Simulation summary

Dy$_{3}$P$_{2}$Se (No. 164) by isotropic Eliashberg theory in r²SCAN → r2SCAN superconducting transition temperature from isotropic Eliashberg theory 0.0 K
Zr$_{3}$TaC$_{2}$N$_{2}$ (No. 166) by isotropic Eliashberg theory in r²SCAN → r2SCAN superconducting transition temperature from isotropic Eliashberg theory 8.1 K
HfTaAlC (No. 186) by isotropic Eliashberg theory in r²SCAN → r2SCAN superconducting transition temperature from isotropic Eliashberg theory 0.0 K
Sc4NbN5 (I4/m) by isotropic Eliashberg theory in r²SCAN → r2SCAN superconducting transition temperature from isotropic Eliashberg theory 6.2 K
Hf$_{2}$Si (No. 140) by isotropic Eliashberg theory in r²SCAN → r2SCAN superconducting transition temperature from isotropic Eliashberg theory 0.0 K
HoScOs (No. 62) by isotropic Eliashberg theory in r²SCAN → r2SCAN superconducting transition temperature from isotropic Eliashberg theory 0.0 K
Ti2InN (P63/mmc) by isotropic Eliashberg theory in r²SCAN → r2SCAN superconducting transition temperature from isotropic Eliashberg theory 1.1 K [expt.: superconducting temperature = 7.3 K (Cr2AlC type, polycrystal, resistivity)]
NaAu$_{4}$In$_{2}$ (No. 139) by isotropic Eliashberg theory in r²SCAN → r2SCAN superconducting transition temperature from isotropic Eliashberg theory 1.7 K
Ba$_{2}$N (No. 166) by isotropic Eliashberg theory in r²SCAN → r2SCAN superconducting transition temperature from isotropic Eliashberg theory 0.2 K